Calculated properties

| Compound | Space group | Case | Functional | Result |
|---|---|---|---|---|
| Ti$_{3}$TaAl$_{2}$C$_{2}$ | P3m1 | Hf-on-Ti substitution (site 2 of 3), 1/12 substitution | PBEsol | N(E) within ~0.4 eV of E$_{F}$ 0.377 states/eV per atom |
| Ti$_{8}$Al$_{2}$CN$_{3}$O$_{2}$ | Cm | - | r²SCAN+rVV10 | N(E) within ~0.4 eV of E$_{F}$ 0.391 states/eV per atom |
| Ba$_{2}$CaAu | R3m | neutral O interstitial defect, 28 atoms per supercell | HSE06 | N(E) within ~0.4 eV of E$_{F}$ 0.875 states/eV per atom |
| YRe$_{4}$Si$_{2}$ | P4$_{2}$/mnm | - | HSE12s | N(E) within ~0.4 eV of E$_{F}$ 0.361 states/eV per atom |
| LaZnGa$_{3}$ | I4mm | Ge-on-Ga substitution (5-fold site), 1/15 substitution | PBEsol | N(E) within ~0.4 eV of E$_{F}$ 0.297 states/eV per atom |
| ZrCd$_{3}$ | Pm$\bar{3}$m | neutral vacancy on the Cd sublattice, 32 atoms per supercell | r2SCAN | N(E) within ~0.4 eV of E$_{F}$ 0.760 states/eV per atom |
| Cu$_{9}$Sn$_{2}$Sb | C2/m | - | HSE12s | N(E) within ~0.4 eV of E$_{F}$ 0.194 states/eV per atom |
| AlB2-type hafnium diboride | - | Ta-on-Hf substitution, 1/8 substitution | PBEsol | N(E) within ~0.4 eV of E$_{F}$ 0.135 states/eV per atom |
| Y$_{2}$AgSn | P4/mmm | - | r²SCAN+SOC | N(E) within ~0.4 eV of E$_{F}$ 0.715 states/eV per atom |
| Zr$_{3}$Pd$_{2}$Zn$_{7}$ | C2/m | W-on-Zr substitution (15-fold site), 1/9 substitution | r2SCAN | N(E) within ~0.4 eV of E$_{F}$ 0.703 states/eV per atom |
| L11 PdAg | R$\bar{3}$m | neutral vacancy on the Ag sublattice, 32 atoms per supercell | SG4 | N(E) within ~0.4 eV of E$_{F}$ 0.565 states/eV per atom |
| VPt$_{3}$ | Pm$\bar{3}$m | Sn-on-Pt substitution, 1/24 substitution | r²SCAN+D3(BJ)-ATM | N(E) within ~0.4 eV of E$_{F}$ 0.789 states/eV per atom; spin polarization near the Fermi level 67.46 %; total spin moment per cell 13.34 μ_B; largest on-site spin moment 1.884 μ_B |
| TaNb6In | Pm-3 | Ge substituting for In, 1 in 4 | r2SCAN | N(E) within ~0.4 eV of E$_{F}$ 0.870 states/eV per atom |
| TaRu | P4/mmm | - | MS2 | N(E) within ~0.4 eV of E$_{F}$ 0.965 states/eV per atom |
| Ta5MoN6 | P31m | neutral N vacancy (next to 5 Ta), 36-atom cell | HSE06 | N(E) within ~0.4 eV of E$_{F}$ 0.209 states/eV per atom |
| NiAs-type aluminum arsenide | P6$_{3}$/mmc | - | HSEsol | N(E) within ~0.4 eV of E$_{F}$ 0.149 states/eV per atom |
| LaPdNi$_{3}$B | P6/mmm | - | LDA | N(E) within ~0.4 eV of E$_{F}$ 0.463 states/eV per atom |
| Ti$_{5}$Sn$_{3}$ | P6$_{3}$/mcm | - | optB88-vdW | N(E) within ~0.4 eV of E$_{F}$ 0.920 states/eV per atom |
| 2H-tantalum disulfide | P6$_{3}$/mmc | - | optB88-vdW | N(E) within ~0.4 eV of E$_{F}$ 0.646 states/eV per atom |
| Hf$_{3}$Zr$_{2}$TaN$_{6}$ | P3m1 | P-on-N substitution (site 1 of 6), P doping level: 16.7% | r2SCAN | N(E) within ~0.4 eV of E$_{F}$ 0.301 states/eV per atom |
| NiCu$_{7}$ | P2/m | - | HSE03 | N(E) within ~0.4 eV of E$_{F}$ 0.286 states/eV per atom |
| CsRbCd2SbAs | Imm2 | - | vdW-DF-cx | N(E) within ~0.4 eV of E$_{F}$ 0.116 states/eV per atom |
| MgNi4Ga3 | R-3m | Al substituting for Ga (8-fold site), 1 in 12 | r2SCAN | N(E) within ~0.4 eV of E$_{F}$ 0.470 states/eV per atom |
| Ru2Co2CuAl5 | P4/mmm | - | HSE12s | N(E) within ~0.4 eV of E$_{F}$ 0.210 states/eV per atom |
| Au7Bi | Fm-3m | - | r2SCAN | N(E) within ~0.4 eV of E$_{F}$ 0.313 states/eV per atom |
| In$_{2}$Te | P$\bar{3}$m1 | - | PBEsol | N(E) within ~0.4 eV of E$_{F}$ 0.361 states/eV per atom |
| Y$_{5}$Ge$_{3}$O | P6$_{3}$/mcm | S-on-O substitution, 1/4 substitution | WC | N(E) within ~0.4 eV of E$_{F}$ 0.443 states/eV per atom |
| Hf$_{5}$TiN$_{6}$ | P2/m | - | rev-vdW-DF2 | N(E) within ~0.4 eV of E$_{F}$ 0.332 states/eV per atom |
| hexagonal zirconium monoxide | P$\bar{6}$2m | Re-on-Zr substitution (3-fold site), 1/18 substitution | r²SCAN+rVV10 | N(E) within ~0.4 eV of E$_{F}$ 0.237 states/eV per atom |
| PtCu3 | Pm-3m | Pb substituting for Pt, 1 in 8 | BEEF-vdW | N(E) within ~0.4 eV of E$_{F}$ 0.294 states/eV per atom |
| Ti$_{3}$MnFe$_{2}$ | P4/mmm | - | PBEsol | N(E) within ~0.4 eV of E$_{F}$ 0.649 states/eV per atom; spin polarization near the Fermi level -18.08 %; largest on-site spin moment 0.504 μ_B |
| HfNbCuSi$_{2}$ | C2/m | W-on-Nb substitution, 1/6 substitution | LDA | N(E) within ~0.4 eV of E$_{F}$ 0.313 states/eV per atom |